We ran PET-OMat-S (machine-learned potential) on the (110) surface of Ti3TaCoAl5 (P4mm) (7.9 Å film) and found that its surface energy is 1.71 J m-2.
We ran HSE06 on the (110) surface of Mg8Pt2Bi3 (Cmmm) (15.3 Å film) (remark: doubtful: it includes the strain energy of another functional's geometry) and found that its surface energy is 0.65 J m-2.
When a (110) slab of Fe$_{4}$Pt$_{3}$Ni (P4/mmm, No. 123) (thickness t = 3.8 Å) is calculated with HSEsol (remark: doubtful: it includes the strain energy of another functional's geometry), the surface energy is 2.32 J m-2.
We ran PET-OMAD-S+D3(BJ) (machine-learned potential) on a (010) slab of BeZn$_{2}$S$_{3}$ (Imm2, No. 44) (thickness t = 11.0 Å) and found that its surface energy is 0.86 J m-2.
When a (100) slab of SrAu$_{2}$Ag$_{2}$ (I4/mmm, No. 139) (thickness t = 8.3 Å) is calculated with r2SCAN, the surface energy is 0.89 J m-2.
When a (0001) slab of YbHg$_{3}$ (P6$_{3}$/mmc, No. 194) (thickness t = 9.9 Å) is calculated with MACE-MPA-0 (machine-learned potential), the surface energy is 0.48 J m-2.
We ran SevenNet-l3i5 (machine-learned potential) on a (010) slab of La$_{2}$C$_{2}$O (C2/c, No. 15) (thickness t = 6.4 Å) and found that its surface energy is 0.65 J m-2.
When a (10-10) slab of Ti$_{2}$InN MAX phase (thickness t = 5.3 Å) is calculated with HISS (remark: doubtful: it includes the strain energy of another functional's geometry), the surface energy is 2.19 J m-2.
When a (100) slab of MnRh$_{2}$Sb (I4/mmm, No. 139) (thickness t = 4.1 Å) is calculated with r²SCAN+rVV10 (remark: doubtful: it includes the strain energy of another functional's geometry), the surface energy is 1.75 J m-2.
We ran HISS on a (001) slab of LaAl$_{3}$O$_{6}$ (C2/c, No. 15) (thickness t = 8.2 Å) (remark: doubtful: it includes the strain energy of another functional's geometry) and found that its surface energy is 1.76 J m-2.
We ran r2SCAN on the (010) surface of In3GaN2As2 (Cm) (7.7 Å film) and found that its surface energy is 0.66 J m-2.
We ran PBEsol on a (010) slab of C54 RuAl$_{2}$ (thickness t = 10.0 Å) and found that its surface energy is 2.64 J m-2.